DFT results

Ba3Ga4Si2 in C2/m, (110) surface, 12.1 Å film by HSE06 hybrid DFT (remark: doubtful: it includes the strain energy of another functional's geometry) → surface formation energy 0.83 J/m²
Al1 Ni6 Ti5 in Immm, orthorhombic, (001) facet, t_film = 12.0 Å by DFT (PBEsol) → work function 4.07 eV
HfZrPd4In2 in P-6m2, neutral Zr interstitial, 32-atom cell, from the pure elements by DFT (PBEsol) → defect formation enthalpy ΔHf 0.63 eV
Mg1 O6 Sr2 Te1 in C2/m, monoclinic, S atom occupying an O lattice site (SO) (5-fold site), site fraction 1/24 by r2SCAN+rVV10 (remark: doubtful: it includes the strain energy of another functional's geometry) → substitution energy E_sub 4.17 eV
21R-silicon carbide, Na atom occupying a Si lattice site (NaSi) (site 6 of 7), 14.3% Na doping by mTASK (remark: doubtful: the cells may differ in a second way, such as a distortion that only some of them made, so their differences needn't come from the stated change) → total spin magnetic moment of the cell 0.991 μB, maximum site-projected spin moment 0.281 μB
Fe1 N1 Ti3 in Cmcm, orthorhombic, (110) facet, t_film = 5.7 Å by DFT-LDA → work function 3.05 eV
C1 N1 Ta2 in P-6m2, hexagonal, (11-20) facet, t_film = 4.5 Å by BEEF-vdW (remark: doubtful) → DOS near EF (about ±0.2 eV) 0.721 states/eV per atom
Ga1 In6 N7 in I-4m2, tetragonal, As atom occupying a N lattice site (AsN) (site 1 of 4), 14.3% As doping by r2SCAN meta-GGA → lattice parameter a 3.586 Å, cell length c 35.87 Å, average distance from the impurity site to the 4 nearest atoms 2.483 Å, lattice volume change on a per-atom basis 10.18 %
Cr1 F6 In1 Sc1 in C2, monoclinic, neutral F monovacancy (VF) (site 3 of 3), 27-site supercell, all Δμ = 0 relative to the elemental phases by r2SCAN meta-GGA → defect formation enthalpy ΔHf 5.78 eV
Al2 Ga1 In3 N6 in C2, monoclinic, (100) facet, t_film = 5.0 Å by MS0 → E_vac − E_CBM 4.14 eV
Mg1 Sc1 Zr1, (100) film, ~8 Å thick by DFT-LDA → DOS near EF (about ±0.2 eV) 1.139 states/eV per atom
iron, (0001) film, ~8 Å thick, outermost Fe replaced by Ni by HSE06 hybrid DFT → DOS near EF (about ±0.2 eV) 0.392 states/eV per atom, spin polarization near EF -51.32 %, maximum site-projected spin moment 2.948 μB